First-principles data

At the r2SCAN meta-GGA level, Al4HfZrC5 [R3m] shows a density of states N(E) averaged over approximately EF ± 0.4 eV of 0.144 states/eV per atom.

According to DFT (PBEsol), Ga substituting for Sn (site 1 of 3) in WSn3O8 [Pmmm] (11.1% Ga) has a density of states N(E) averaged over approximately EF ± 0.4 eV of 0.230 states/eV per atom.

At the DFT (PBE) level, MnFePdPt5 [Amm2] shows a density of states N(E) averaged over approximately EF ± 0.4 eV of 0.876 states/eV per atom, a spin polarization around the Fermi energy of -8.38 % and a maximum local spin moment of 3.805 μB.

According to DFT (PBE), Fe substituting for Pd in PdNiGe [P4/nmm] (12.5% Fe) has a density of states N(E) averaged over approximately EF ± 0.4 eV of 0.318 states/eV per atom, a spin polarization around the Fermi energy of -30.02 %, a total spin moment ms of the cell of 1.337 μB and a maximum local spin moment of 1.929 μB.

According to DFT-LDA, a neutral B vacancy (site 3 of 3) in hP12-WB2 [P63/mmc] (calculated in a cell of 48 atoms) has a density of states N(E) averaged over approximately EF ± 0.4 eV of 0.283 states/eV per atom.

At the DFT (PBEsol) level, L12 Cu3Au [Pm-3m] shows a density of states N(E) averaged over approximately EF ± 0.4 eV of 0.292 states/eV per atom.

According to PBE+D2, gamma-Nb4N3 [I4/mmm] has a density of states N(E) averaged over approximately EF ± 0.4 eV of 0.394 states/eV per atom.

According to PBE+D3(BJ), ReSSe [R3m] has a density of states N(E) averaged over approximately EF ± 0.4 eV of 0.655 states/eV per atom.

At the DFT (PBEsol) level, a Ti atom occupying a vanadium lattice site in VWN2 [Pmm2] (1-in-8 replacement) shows a density of states N(E) averaged over approximately EF ± 0.4 eV of 0.408 states/eV per atom.

According to DFT-LDA, an Al atom occupying a Sn lattice site (site 1 of 3) in CuSn3O4 [P4mm] (8.33% Al substitution) has a density of states N(E) averaged over approximately EF ± 0.4 eV of 0.116 states/eV per atom.

According to DFT (PBEsol), a Mo atom occupying a Hf lattice site (next to 6 N) in Hf2NbCN2 [P3m1] (1-in-8 replacement) has a density of states N(E) averaged over approximately EF ± 0.4 eV of 0.303 states/eV per atom.

At the DFT (PBEsol) level, CdSnHg2Te2S2 [P4/mmm] shows a density of states N(E) averaged over approximately EF ± 0.4 eV of 0.276 states/eV per atom.